Computed values

At the HSE06 ΔSCF on r2SCAN geometries level, an O atom (neighbours Zn at 1.99 Å (which has 4 O), In at 2.15 Å (4 O), In at 2.18 Å (5 O), In at 2.34 Å (6 O); 1.94 Å from the defect) at an O vacancy (charge +2; the missing O was bonded to 2 In and 2 Zn; nearest metals Zn at 2.0 Å, In at 2.2 Å, In at 2.5 Å, Zn at 2.6 Å and Ga at 3.1 Å) in amorphous InGaZnO4 (remark: not checked against measurements; a learned potential made the glass; includes a lasting rearrangement of the glass; without the cell's charged background, about 0.2 eV higher per unit of positive charge) shows an O 1s XPS binding energy shift vs. the mean over O atoms in the defect-free film of 0.35 eV.